First-principles data

wurtzite GaN (P6₃mc), Sn-vacancy pair (SnGa–VN), charge +1, spin 1/2, about C1 symmetry, nucleus: Ga with 3 N at 1.90 to 1.93 Å, 3.24 Å from the atom with the most spin
functional: r²SCAN on HSE06 geometries
nuclear quadrupole coupling constant (NQCC) of gallium-69: 56.6 MHz
spin density integrated over the atom's Voronoi cell: 0.135 electrons

beta-Ga₂O₃, Os incorporated on the Ga sublattice (OsGa), charge +2, spin 3/2, on the Ga site with 6 O at a mean 2.00 Å, about Cs symmetry, nucleus: Ga with 4 O at 1.81 to 1.90 Å, 3.41 Å from the atom with the most spin, mean of 2 alike
functional: DD-PBE0 on HSE06 geometries
nuclear quadrupole coupling constant (NQCC) of gallium-69: 27.3 MHz
spin density integrated over the atom's Voronoi cell: 0.007 electrons

tetragonal GeO₂, Ga-Ga pair (GaGe–GaGe), charge 0, spin 1, about Cs symmetry, nucleus: Ga with 6 O at 1.87 to 2.08 Å, part of the defect, 2.04 Å from the atom with the most spin
functional: PBEsol on HSE06 geometries
remark: not a gapped ground state in this method
nuclear quadrupole coupling constant (NQCC) of gallium-69: 14.7 MHz
spin density integrated over the atom's Voronoi cell: -0.007 electrons

ZnGaInO₄ (P2/m), N-vacancy pair (NO–VIn), Ga and Zn ordered in rows, charge -1, spin 1/2, on the In site with 6 O at a mean 2.19 Å and the O site with 1 Ga and 3 In at a mean 2.15 Å, about C1 symmetry, nucleus: Ga with 4 O at 1.83 to 2.09 Å and 1 N at 2.00 Å, 2.0 Å from the atom with the most spin
functional: PBEsol on HSE06 geometries
remark: this charge is never the stable one
nuclear quadrupole coupling constant (NQCC) of gallium-69: -21.3 MHz
spin density integrated over the atom's Voronoi cell: 0.003 electrons

wurtzite ZnO, Ag-Ga pair (AgZn–GaZn), charge +1, spin 1/2, about C1 symmetry, nucleus: Ga with 4 O at 1.83 to 1.87 Å, part of the defect, 3.53 Å from the atom with the most spin
functional: PBEsol on HSE06 geometries
nuclear quadrupole coupling constant (NQCC) of gallium-69: -11.0 MHz
spin density integrated over the atom's Voronoi cell: 0.000 electrons

2H-AlN, B-Ga pair (BAl–GaAl), charge +1, spin 1/2, about C1 symmetry, nucleus: Ga with 4 N at 1.93 to 2.04 Å, part of the defect, 3.74 Å from the atom with the most spin
functional: r²SCAN on HSE06 geometries
nuclear quadrupole coupling constant (NQCC) of gallium-69: 16.0 MHz
spin density integrated over the atom's Voronoi cell: 0.000 electrons

ordered Hf₀.₅Zr₀.₅O₂ (Pc), Ga-La pair (GaHf–LaZr), polar orthorhombic phase, Hf and Zr in alternate (001) planes, charge -1, spin 1/2, about C1 symmetry, nucleus: Ga with 5 O at 1.89 to 2.10 Å, part of the defect, 2.69 Å from the atom with the most spin
functional: PBEsol on HSE06 geometries
remark: this charge is never the stable one
nuclear quadrupole coupling constant (NQCC) of gallium-69: 14.8 MHz
spin density integrated over the atom's Voronoi cell: -0.003 electrons